Simulation summary

| crystal | symmetry | case | functional | remark | substitution energy [eV] |
|---|---|---|---|---|---|
| BaSrGe3 | No. 15 | Bi at the Ge position (site 2 of 3), 1 in 18 | r2SCAN+SOC | doubtful: it includes the strain energy of another functional's geometry | -0.09 |
| hcp Ru | - | substitutional vanadium, 1 in 36 | DFT-PBEsol | - | -0.57 |
| Nb2In | No. 139 | vanadium at the Nb position, 1 in 18 | TM | doubtful: it includes the strain energy of another functional's geometry | 0.26 |
| Sn6SiO8 | I-4m2 | Se substituting for Sn, 1 in 12 | SevenNet-l3i5+D3(BJ) (machine-learned potential) | - | 2.49 |
| wurtzite-stannite Cu2ZnGeS4 | No. 31 | I at the S position (site 1 of 3), 1 in 16 | DFT-r2SCAN | - | 1.92 |
| Ta2WMoN4 | No. 10 | vanadium at the Ta position (site 2 of 2), 1 in 8 | DFT-HSE06 | doubtful: the cells may differ in a second way, such as a distortion that only some of them made, so their differences needn't come from the stated change | -0.05 |
| KMo2O2Cl7 | No. 15 | F at the Cl position (site 4 of 4), 1 in 14 | WC | doubtful: it includes the strain energy of another functional's geometry | -1.73 |
| wurtzite-stannite Cu2ZnSiSe4 | - | Ga at the Zn position, 1 in 4 | BEEF-vdW | doubtful: it includes the strain energy of another functional's geometry | 1.04 |
| Ge6S3SeTe2 | No. 1 | Sb at the Te position (site 1 of 2), 1 in 4 | AM05 | doubtful: it includes the strain energy of another functional's geometry | 0.62 |
| CaPd2Au4 | No. 139 | Cd at the Pd position, 1 in 8 | r2SCAN+SOC | doubtful: it includes the strain energy of another functional's geometry | -0.44 |
| La4Ge2As | No. 122 | Si at the As position, 1 in 4 | DFT-HSE06 | - | 1.73 |
| Y4AgSeS2 | No. 10 | Br at the S position (site 2 of 2), 1 in 8 | r2SCAN+SOC | doubtful: it includes the strain energy of another functional's geometry | 2.22 |
| 6R-TaS2 | No. 160 | Lu at the Ta position (site 1 of 2), 1 in 8 | mBEEF | doubtful: it includes the strain energy of another functional's geometry | -1.63 |
| LaPtGe2 | No. 11 | Al at the Ge position (3-fold site), 1 in 16 | DFT-r2SCAN | - | 0.17 |
| tetragonal perovskite SrHfO3 | - | Mn at the Hf position, 1 in 6 | DFT-r2SCAN | doubtful | 5.30 |
| orthorhombic LaInO3 | - | Y at the La position, 1 in 8 | r2SCAN+rVV10 | - | 0.03 |